Calculated properties

transition-state theory with Eckart tunneling on ωB97M-V//ωB97X-D3(BJ) run on gas-phase reaction Mo(MeCp)(CO)(NO) + C6H5OH → MoH(OC6H5)(MeCp)(CO)(NO), second reactant: a molecular model of a phenolic hydroxyl; surface modeled: an oxidised carbon mask, or a resist (remark: not checked against measurements; overstated, as the saddle lies below the reactants) finished: log10 of the ratio of reaction rate to collision rate at 100 °C in the high-pressure limit = -5.3, log10 of the ratio of reaction rate to collision rate at 200 °C in the high-pressure limit = -5.6, log10 of the ratio of reaction rate to collision rate at 300 °C in the high-pressure limit = -5.8, log10 of the ratio of reaction rate to collision rate at 400 °C in the high-pressure limit = -5.9